[r2SCAN+rVV10] CsRbThCl6 (space group P-31c): 5p orbital population per Cs atom (occupied states) = 6.0, barycentre of the filled part of the Cs 5p band referenced to the valence band edge E_v = -5.62 eV, 4p orbital population per Rb atom (occupied states) = 6.0, barycentre of the filled part of the Rb 4p band referenced to the valence band edge E_v = -8.20 eV, 6d orbital population per Th atom (occupied states) = 2.0, 5f orbital population per Th atom (occupied states) = 0.6
[r2SCAN+rVV10] UFeTlSe3 (space group Cmcm, #63): 5f orbital population per U atom (occupied states) = 3.0, occupied U 5f band center relative to the Fermi level = -0.95 eV, 4p orbital population per Se atom (occupied states) = 4.5, occupied Se 4p band center relative to the Fermi level = -3.52 eV
[r2SCAN+rVV10] CaReBr6 (space group R-3): 5d orbital population per Re atom (occupied states) = 5.1, barycentre of the filled part of the Re 5d band referenced to the valence band edge E_v = -2.91 eV, 4p orbital population per Br atom (occupied states) = 5.4, barycentre of the filled part of the Br 4p band referenced to the valence band edge E_v = -2.38 eV
[r2SCAN+U] TaRuCuO6 (space group Pc, #7): 2p orbital population per O atom (occupied states) = 4.9, barycentre of the filled part of the O 2p band referenced to the valence band edge E_v = -3.32 eV
[r2SCAN+rVV10] Ag3NaBr4 (space group I-42m, #121): 4d orbital population per Ag atom (occupied states) = 9.9, barycentre of the filled part of the Ag 4d band referenced to the valence band edge E_v = -2.19 eV, 4p orbital population per Br atom (occupied states) = 5.6, barycentre of the filled part of the Br 4p band referenced to the valence band edge E_v = -2.58 eV
[DFT (r2SCAN)] Pd6BAs2 (space group P21/c, #14): 4d orbital population per Pd atom (occupied states) = 9.2, occupied Pd 4d band center relative to the Fermi level = -3.42 eV, 2p orbital population per B atom (occupied states) = 2.2, occupied B 2p band center relative to the Fermi level = -5.42 eV, 4s orbital population per As atom (occupied states) = 1.6, occupied As 4s band center relative to the Fermi level = -11.93 eV
[DFT (r2SCAN)] ZnCuLa (space group P-6m2, #187): 3d orbital population per Zn atom (occupied states) = 9.9, occupied Zn 3d band center relative to the Fermi level = -7.38 eV
[r2SCAN+rVV10] GaK3Te3 (space group P21/c, #14): 3p orbital population per K atom (occupied states) = 6.0, barycentre of the filled part of the K 3p band referenced to the valence band edge E_v = -13.73 eV, 4s orbital population per Ga atom (occupied states) = 1.1, barycentre of the filled part of the Ga 4s band referenced to the valence band edge E_v = -6.43 eV, 4p orbital population per Ga atom (occupied states) = 2.0, 5s orbital population per Te atom (occupied states) = 1.7
[DFT (r2SCAN)] Sn4Mn4Nd3 (space group Immm, #71): 5p orbital population per Sn atom (occupied states) = 3.3, occupied Sn 5p band center relative to the Fermi level = -2.57 eV
[DFT (r2SCAN)] Ti2RhGa (space group F-43m): 4p orbital population per Ga atom (occupied states) = 2.7, occupied Ga 4p band center relative to the Fermi level = -2.92 eV
[DFT (r2SCAN)] YRhBC (space group P4/nmm): 4d orbital population per Y atom (occupied states) = 1.8, 4d orbital population per Rh atom (occupied states) = 8.2, occupied Rh 4d band center relative to the Fermi level = -2.60 eV, 2p orbital population per B atom (occupied states) = 2.4, 2p orbital population per C atom (occupied states) = 3.3, occupied C 2p band center relative to the Fermi level = -2.32 eV
[DFT (r2SCAN)] IrSr2O5 (space group Pnma, #62): 5d orbital population per Ir atom (occupied states) = 6.0, barycentre of the filled part of the Ir 5d band referenced to the valence band edge E_v = -5.19 eV, 2p orbital population per O atom (occupied states) = 5.0, barycentre of the filled part of the O 2p band referenced to the valence band edge E_v = -2.85 eV
[DFT (r2SCAN)] Sr6Au5P (space group Immm): 5d orbital population per Au atom (occupied states) = 9.9, occupied Au 5d band center relative to the Fermi level = -4.60 eV, 3p orbital population per P atom (occupied states) = 4.9, occupied P 3p band center relative to the Fermi level = -2.04 eV
[r2SCAN+rVV10] BiLaOSe2 (space group P4/nmm, #129): 6p orbital population per Bi atom (occupied states) = 2.1, barycentre of the filled part of the Bi 6p band referenced to the valence band edge E_v = -3.16 eV, 2p orbital population per O atom (occupied states) = 4.7, barycentre of the filled part of the O 2p band referenced to the valence band edge E_v = -2.37 eV, 4p orbital population per Se atom (occupied states) = 4.6, barycentre of the filled part of the Se 4p band referenced to the valence band edge E_v = -1.79 eV
[r2SCAN+U] Np2Ac5O12 (space group P1, #1): 5f orbital population per Np atom (occupied states) = 3.7, barycentre of the filled part of the Np 5f band referenced to the valence band edge E_v = -1.45 eV, 2p orbital population per O atom (occupied states) = 4.7, barycentre of the filled part of the O 2p band referenced to the valence band edge E_v = -2.86 eV
[r2SCAN+rVV10] fibrous red P (space group P-1, #2): 3p orbital population per P atom (occupied states) = 3.3, barycentre of the filled part of the P 3p band referenced to the valence band edge E_v = -3.73 eV